α-quartz germanium oxide, P-Y pair (PGe–YGe), charge +1, spin 1/2, about C1 symmetry, nucleus: Ge with 4 O at 1.74 Å, 4.42 Å from the atom with the most spin by DD-PBE0 on HSE06 geometries (remark: a lower, rearranged state exists) => C_Q(⁷³Ge) 8.31 MHz, spin density integrated over the atom's Voronoi cell 0.000 electrons